First-principles data

- bixbyite In$_{2}$O$_{3}$ (No. 206), complex of an O interstitial and Ga substituting for In, charge 0, on the In site with 6 O at 2.13 to 2.23 Å, atom: Ga with 6 O at 1.91 to 2.24 Å, part of the defect: r2SCAN ΔSCF (remark: such values missed their lab check, which had only other elements) Ga 2p core-level binding energy shift relative to substitutional Ga on the In site in charge state 0 -0.09 eV, initial-state contribution to the Ga 2p core-level shift relative to substitutional Ga on the In site in charge state 0 -0.08 eV, final-state screening term in ΔE$_{B}$(Ga 2p) relative to Ga_In(q = 0) -0.01 eV
- 3C-SiC:Ga (F-43m, 0.926% of C sites, [Ga] = 4.5×10²⁰ cm⁻³), periodically doped with neutral impurities, r2SCAN cell parameters from before doping, excluding SOC: TASK on r2SCAN geometries (remark: not checked against measurements) CBM weight on Ga 1.1 %, CBM exchange splitting ΔE$_{ex}$ (minority − majority) 0.006 eV
- amorphous In-Ga-Zn oxide (In:Ga:Zn = 1:3:2), O atom (bonded to 1 In, 1 Ga and 3 Zn; 3.83 Å from the defect) at interstitial H (charge -1; as a hydroxyl; nearest metals Zn at 2.6 Å, Ga at 2.6 Å, Ga at 2.7 Å, In at 3.3 Å and In at 3.3 Å): HSE06 on r2SCAN geometries (remark: such values missed their lab check; a learned potential made the glass; metals trap two of the electrons, and in HSE06 such forms are almost never as stable as charge +1) ¹⁷O NMR quadrupolar coupling parameter C_Q 2.02 MHz
- SiO$_{2}$(101) surface (α-cristobalite) bearing 4.9 OH/nm² as single silanols, reaction O-SiMe3* + O3 → O-SiMe2(OOOMe)* (oxidant's insertion; following O-H* + SiMe3(NMe2) → O-SiMe3* + HNMe2; the grafted Si is bonded to one O of the surface), 1.63 nm² surface cell: r2SCAN+rVV10 ΔZPE‡ (transition state minus adsorbed state) 0.00 eV, zero-point vibrational energy (ZPVE) correction to the TS energy, relative to the separated reactants 0.03 eV, ZPE correction to the adsorption energy of the unreacted adsorbed state 0.03 eV, zero-point correction to ΔE$_{rxn}$, from the separated reactants to the product 0.18 eV